[rev-vdW-DF2] AlF3 adsorbed on the (100) facet of NiAl with Al as the terminating layer: change in zero-point energy upon adsorption = 0.01 eV, net QTAIM charge on the adsorbate = -1.22 e, Δφ on adsorption at 1.0 nm² per adsorbate = 0.77 eV, highest unscaled harmonic adsorbate frequency ω_max = 815 cm^-1